LaCu2InO4 [P-3m1]
functional: AM05
elastic constant C13: 87.64 GPa
elastic constant C33: 239.1 GPa
elastic constant C44: 11.26 GPa
Poisson's ratio (Voigt–Reuss–Hill average): 0.398
longitudinal acoustic velocity (polycrystalline average): 4.933 km/s
isotropic aggregate VS: 2.033 km/s

RaMgSbH [#156]
functional: DFT-PBEsol
elastic constant C13: 20.35 GPa
elastic constant C33: 37.72 GPa
elastic constant C44: 28.80 GPa
Poisson's ratio (Voigt–Reuss–Hill average): 0.220
longitudinal acoustic velocity (polycrystalline average): 3.377 km/s
isotropic aggregate VS: 2.023 km/s

CaZnBr2 [R-3m]
functional: DFT-PBEsol
elastic constant C13: 2.88 GPa
elastic constant C33: 8.10 GPa
elastic constant C44: 1.78 GPa
longitudinal acoustic velocity (polycrystalline average): 2.029 km/s
isotropic aggregate VS: 1.152 km/s
Debye characteristic temperature from elastic data: 117.3 K

Mg₂PtAg [#123]
functional: DFT-PBEsol
elastic constant C13: 87.87 GPa
elastic constant C33: 98.08 GPa
elastic constant C44: 67.09 GPa
Poisson's ratio (Voigt–Reuss–Hill average): 0.347
longitudinal acoustic velocity (polycrystalline average): 3.921 km/s
isotropic aggregate VS: 1.899 km/s

Zr₂ZnAl [#123]
functional: DFT-PBEsol
elastic constant C13: 91.75 GPa
elastic constant C33: 150.5 GPa
elastic constant C44: 90.36 GPa
Drude plasma energy ħω_p averaged over directions: 4.458 eV
free-carrier plasma energy in the ab plane: 4.992 eV
bare c-axis plasma frequency ωp,c: 3.129 eV

Zn₂SeCl₂ [#164]
functional: DFT (LDA)
elastic constant C13: 15.72 GPa
elastic constant C33: 41.03 GPa
elastic constant C44: 9.46 GPa
Poisson's ratio (Voigt–Reuss–Hill average): 0.285

MgSrZn₂O₄ [#121]
functional: DFT-PBEsol
elastic constant C13: 89.18 GPa
elastic constant C33: 76.42 GPa
elastic constant C44: 42.06 GPa
Poisson's ratio (Voigt–Reuss–Hill average): 0.339
longitudinal acoustic velocity (polycrystalline average): 5.397 km/s
isotropic aggregate VS: 2.665 km/s

SrSnSe₂ [#166]
functional: DFT (LDA)
elastic constant C13: 43.32 GPa
elastic constant C33: 82.89 GPa
elastic constant C44: 46.05 GPa
Poisson's ratio (Voigt–Reuss–Hill average): 0.271
longitudinal acoustic velocity (polycrystalline average): 4.132 km/s
isotropic aggregate VS: 2.316 km/s